Simulation summary

According to LDA on r²SCAN+rVV10 geometries, an orthorhombic (Pca2_1) Hf₀.₅Zr₀.₅O₂(001) ferroelectric capacitor with W(110) electrodes at zero bias (8 cation planes thick, ordered alloy, bcc W strained to fit the film, abrupt single-domain model, polarization counted from cubic fluorite, with 1/2 O removed and 1/2 N added for each outermost cation at its top interface, polarized toward the top interface) (remark: not checked against measurements; includes any change in the interface's reconstruction) has an energy change from the stoichiometric interface (relative to O2 and N2 at 0 K, uncorrected) of 2.01 eV per O replaced.